CoTiNi$_2$Ge$_4$ (Pm, no. 6) / GGA-PBEsol / mean distance from the Ti site to its 10 nearest neighbours: 2.662 Å
PtTi$_3$GeSi$_3$ (Pm, no. 6) / GGA-PBE / mean distance from the Ti site to its 10 nearest neighbours: 2.789 Å
TiPd$_2$NiSi$_4$ (Pm, no. 6) / GGA-PBEsol / mean distance from the Ti site to its 10 nearest neighbours: 2.663 Å